Computed values

* C2H2 decomposition (C2H2* → 2 CH*) on Al/Co-terminated CoAl(110) predosed with 4.4 AlCl per nm², 0.91 nm² cell: harmonic transition-state theory on optB88-vdW//rev-vdW-DF2 (remark: the same calculation in rev-vdW-DF2 missed its lab check on clean surfaces' barriers; the barrier may be too high, as the path starts above the reactants' lowest state) log10 of the forward rate constant in s⁻¹ at 200 °C -5.0, log10 of the forward rate constant in s⁻¹ at 300 °C -1.9, log10 of the forward rate constant in s⁻¹ at 400 °C 0.4, common logarithm of the rate constant of the back reaction in s⁻¹ per site, at 300 °C and unit coverages 1.2
* adsorbate-free Ru(0001), C atom (bonded to O and 2 C, and to Ru of the surface; C-O 1.30 Å, C-C 1.46 to 1.49 Å, C-surface Ru 2.48 Å) of intact adsorbed Ru(acac)3, coverage 0.63 per nm²: r2SCAN ΔSCF on r2SCAN+rVV10 geometries (remark: its lab check passed, but had no case like this; partly dissociated, with a bond stretched by over 18%) C 1s binding energy (referenced to the Fermi level, calibrated to one measured line) 285.98 eV